Relaxed structures from a DFT study of the aqueous cleavage of the Si-Si bond of SiH-Si under the dimer of a nine-atom cage cut from Si(100) and capped with H (a cluster model of silicon) by HF2⁻; 3 further explicit waters

They can include metastable forms and fragments. Learned potentials proposed many of the starting structures.

The reactants' complex (2 F, 21 H, 3 O and 9 Si atoms, charge -1, singlet), relaxed in B3LYP-D4 in a continuum of water:
35
pbc="F F F"
Si 2.092 2.207 2.38
Si 1.836 -0.084 2.825
Si 3.319 -1.302 1.463
Si 3.052 -0.767 -0.813
Si 3.234 1.556 -1.103
Si 1.383 2.307 0.139
Si -0.24 0.584 -0.07
Si -0.37 -0.38 2.071
Si 0.797 -1.063 -1.391
F -3.716 1.142 -2.765
F -4.532 1.614 -0.684
O -2.853 -2.418 -0.501
O -4.11 -0.454 1.053
O -2.667 -1.269 -2.981
H 3.487 2.697 2.546
H 1.207 3.001 3.278
H 2.037 -0.444 4.257
H 4.72 -1.013 1.88
H 3.086 -2.761 1.654
H 3.999 -1.557 -1.649
H 3.11 1.897 -2.547
H 4.514 2.123 -0.596
H 0.89 3.649 -0.275
H -1.54 1.057 -0.609
H -1.302 0.359 2.966
H -0.795 -1.804 2.016
H 0.595 -0.817 -2.847
H 0.283 -2.424 -1.076
H -4.13 1.388 -1.702
H -2.708 -2.017 -1.395
H -1.969 -2.646 -0.179
H -3.645 -1.136 0.52
H -4.249 0.294 0.433
H -3.025 -0.346 -2.915
H -1.79 -1.174 -3.382

The products' complex (2 F, 21 H, 3 O and 9 Si atoms, charge -1, singlet), relaxed in B3LYP-D4 in a continuum of water:
35
pbc="F F F"
Si 1.608 -2.896 0.684
Si 1.704 -1.66 -1.313
Si -0.194 -2.319 -2.525
Si -2.214 -1.902 -1.392
Si -2.13 -2.382 0.909
Si -0.084 -1.771 1.868
Si 0.414 0.48 1.397
Si 1.57 0.603 -0.654
Si -2.906 0.286 -1.889
F 2.01 0.306 2.266
F -1.169 0.739 0.554
O -1.207 3.399 0.012
O 3.052 2.804 2.314
O 1.458 4.293 0.494
H 1.299 -4.33 0.422
H 2.904 -2.846 1.418
H 2.915 -1.969 -2.129
H -0.246 -1.627 -3.845
H -0.093 -3.781 -2.806
H -3.238 -2.808 -1.999
H -3.271 -1.691 1.576
H -2.368 -3.847 1.071
H -0.049 -2.124 3.319
H 0.09 1.618 2.293
H 2.96 1.126 -0.517
H 0.895 1.396 -1.717
H -3.75 0.225 -3.117
H -3.737 0.889 -0.816
H -1.277 2.43 0.158
H -1.766 1.184 -2.195
H -1.34 3.512 -0.941
H 2.937 3.157 3.209
H 2.735 1.875 2.367
H 0.561 3.911 0.389
H 1.929 3.722 1.137

An intermediate (2 F, 21 H, 3 O and 9 Si atoms, charge -1, singlet), relaxed in B3LYP-D4 in a continuum of water:
35
pbc="F F F"
Si -2.953 1.506 0.692
Si -1.853 1.433 -1.381
Si -2.612 -0.468 -2.537
Si -2.207 -2.401 -1.269
Si -3.313 -2.179 0.789
Si -2.103 -0.412 1.758
Si 0.165 -0.379 1.06
Si 0.394 1.103 -0.754
Si -0.016 -2.344 -0.426
F 0.337 1.133 2.259
F 4.005 2.848 -1.723
O 3.69 -1.23 -0.459
O 2.7 2.262 2.279
O 4.178 1.386 0.197
H -2.588 2.752 1.425
H -4.438 1.494 0.552
H -2.073 2.655 -2.21
H -4.065 -0.329 -2.847
H -1.902 -0.563 -3.846
H -2.639 -3.61 -2.032
H -4.768 -1.872 0.69
H -3.182 -3.445 1.569
H -2.291 -0.329 3.237
H 1.302 -0.97 1.824
H 1.005 2.425 -0.435
H 1.163 0.531 -1.896
H 0.152 -3.652 0.295
H 0.972 -2.427 -1.557
H 4.053 2.231 -0.918
H 3.495 -1.751 0.336
H 2.929 -1.389 -1.042
H 1.803 1.836 2.306
H 3.116 2.032 3.124
H 3.935 0.453 -0.019
H 3.606 1.67 0.96

An intermediate (2 F, 21 H, 3 O and 9 Si atoms, charge -1, singlet), relaxed in B3LYP-D4 in a continuum of water:
35
pbc="F F F"
Si 1.903 2.928 -0.922
Si 2.893 2.05 1.022
Si 3.737 -0.076 0.478
Si 2.01 -1.52 -0.182
Si 0.804 -0.494 -1.907
Si -0.006 1.565 -1.122
Si -0.796 1.726 1.1
Si 1.068 2.022 2.514
Si 0.374 -1.841 1.491
F -1.535 3.225 1.071
F -2.404 -3.535 -1.811
O -3.373 -1.001 -2.383
O -2.549 -3.119 0.538
O -4.005 -0.841 0.297
H 1.54 4.362 -0.74
H 2.796 2.828 -2.11
H 3.983 2.926 1.544
H 4.808 0.133 -0.545
H 4.417 -0.638 1.683
H 2.643 -2.757 -0.742
H -0.337 -1.356 -2.328
H 1.589 -0.197 -3.142
H -1.023 2.158 -2.039
H -1.908 0.857 1.553
H 0.97 3.376 3.141
H 1.177 1.028 3.61
H 1.286 -1.784 2.708
H 0.07 -0.334 1.455
H -2.441 -3.379 -0.773
H -2.969 -1.892 -2.318
H -2.647 -0.421 -2.659
H -3.097 -2.287 0.572
H -1.649 -2.847 0.891
H -3.535 -0.106 0.721
H -3.795 -0.761 -0.666
